Simulation summary

- monoclinic TaNbO4 [P2_1/c]: PBE D(E) averaged from about 0.4 eV below to about 0.4 eV above E_F 0.752 states/eV per atom
- YScIn2N4 [R-3m]: AM05 (remark: doubtful) electron band mass 0.20 mₑ
- Ag2CuSb [Pmn21]: r2SCAN volumetric mass density 9.250 g/cc, mean nearest-neighbour distance 2.810 Å, lattice constant a 4.580 Å, lattice constant b 5.261 Å, c-axis lattice parameter 5.976 Å, average nearest-neighbor distance at the 12-coordinate Sb site 2.963 Å
- Ta2O5 [Pmmn], +1.5% uniaxial strain along [001], other dimensions held: revPBE electron band mass 0.47 mₑ
- rhombohedral GaAlSe3 [R-3c]: r2SCAN theoretical min. direct gap 0.377 eV
- orthorhombic Cd3PbS4 [Amm2]: PBEsol lattice constant a 4.171 Å, lattice constant b 8.793 Å, volumetric mass density 5.181 g/cc, mean nearest-neighbour distance 2.560 Å
- trigonal IrCuAl2 [P3m1], constrained to the NiCuAl2 lattice: PBEsol mean nearest-neighbour distance 2.469 Å, average nearest-neighbor distance at the 12-coordinate Ir site 2.645 Å
- In2AlP3 [P3m1], on the lattice of In2AlAs3: PBE mean nearest-neighbour distance 2.565 Å, average nearest-neighbor distance at the 4-coordinate P site 2.614 Å
- ThCr2Si2-type BaPd2As2, constrained to the CaPd2As2 lattice: PBE D(E) averaged from about 0.2 eV below to about 0.2 eV above E_F 0.402 states/eV per atom, direction-averaged Drude plasma frequency 4.695 eV, Drude plasma frequency for light polarized in the basal plane 4.296 eV, Drude plasma energy ħω_p along the c axis 5.405 eV, direction-averaged resistivity scaling figure of merit (ρ_0λ) 14.59 10⁻¹⁶ Ω m², ρ_0λ within the basal plane 17.20 10⁻¹⁶ Ω m²
- orthorhombic HfZrNb2W2 [Pmma]: PET-OMAD-S (machine-learned potential) Voigt–Reuss–Hill shear modulus 45.27 GPa, modulus of elasticity (Hill average) 124.8 GPa
- MgSnSb2 [R3m], on the lattice of MgSnBi2: r2SCAN (remark: doubtful) D(E) averaged from about 0.2 eV below to about 0.2 eV above E_F 0.138 states/eV per atom
- tetragonal MgZnO2 [P-4m2], under +3% shear between [100] and [001]: PBE (remark: without LO-TO splitting) highest Γ-point phonon frequency 520 1/cm
- monoclinic Sn4GeSi3 [Pm], uniaxially strained by -3% along [010]: PBE+SOC D(E) averaged from about 0.2 eV below to about 0.2 eV above E_F 0.097 states/eV per atom
- rhombohedral GdYPt2Sb2 [R3m]: HSE06 magnetic moment per atom 1.17 Bohr magnetons per atom
- tetragonal Zn3SSe2 [I-4m2]: PBE0 theoretical min. direct gap 3.408 eV
- orthorhombic W2SO9 [Cmmm]: vdW-DF2 (remark: doubtful) D(E) averaged from about 0.4 eV below to about 0.4 eV above E_F 0.156 states/eV per atom
- monoclinic LuScTa2O8 [P2]: WC (remark: doubtful: it includes the strain energy of another functional's geometry) formation energy from the elements -3.29 eV atom⁻¹
- AgVSe2 [R-3m]: PET-OMat-S (machine-learned potential) (remark: not the ground state) atomic volume 20.0 Å³/atom
- rhombohedral PbZn4Se5 [R3m]: PBEsol formation energy from the elements -0.56 eV atom⁻¹
- orthorhombic SnSi5 [Imm2]: r2SCAN electron band mass 0.27 mₑ
- hexagonal CrNbC2 [P-6m2]: PBE D(E) averaged from about 0.2 eV below to about 0.2 eV above E_F 0.584 states/eV per atom, mean Fermi speed 2.973 10⁵ m/s
- trigonal AuGaTe2 [P3m1]: LDA atomic volume 29.5 Å³/atom
- rhombohedral Bi3SbS6 [R-3m]: MACE-MPA-0+D3(BJ) (machine-learned potential) softest optical mode frequency at q = 0 (negative if unstable) 46.79 1/cm
- hexagonal BiVC2 [P6_3mc], (0001) in-plane biaxial strain of +2.4%: SevenNet-0+D3(BJ) (machine-learned potential) (remark: doubtful: it relaxed to a cell whose proportions differ from the given one's by over 8%) strain energy per atom 8.136 meV atom⁻¹, average in-plane stress (tensile positive) 3.748 GPa